{"compound": "Cr3Ga", "space_group": "Fm-3m, cubic", "method": "r2SCAN", "Bader partial charge averaged over Cr sites [e]": 0.20, "Bader partial charge averaged over Ga sites [e]": -0.61}
{"compound": "HfZrIn", "space_group": "I4mm, tetragonal", "method": "r2SCAN", "Bader partial charge averaged over Hf sites [e]": 0.29, "Bader partial charge averaged over Zr sites [e]": 0.84, "Bader partial charge averaged over In sites [e]": -1.13}
{"compound": "Rb2Zn3GeP4", "space_group": "C222, orthorhombic", "method": "r2SCAN", "Bader partial charge averaged over Rb sites [e]": 0.80, "Bader partial charge averaged over Zn sites [e]": 0.64, "Bader partial charge averaged over Ge sites [e]": 0.70, "Bader partial charge averaged over P sites [e]": -1.06}
{"compound": "Ga2PoSe4", "space_group": "I4/m", "method": "r2SCAN+rVV10", "Bader partial charge averaged over Ga sites [e]": 1.06, "Bader partial charge averaged over Po sites [e]": 0.62, "Bader partial charge averaged over Se sites [e]": -0.69}